Computed values

- monoclinic hafnium oxide, barium–fluorine defect pair (Ba<sub>Hf</sub>–F<sub>i</sub>), charge -3, on the O site with 3 Hf at 2.04 to 2.14 Å, atom: Ba with 7 O at 2.39 to 2.65 Å and 1 F at 2.54 Å, part of the defect: HSE06 ΔSCF on r2SCAN geometries (remark: such values missed their lab check, which had only other elements) Ba 3d XPS chemical shift vs. Ba on the Hf site (q = -2) -0.06 eV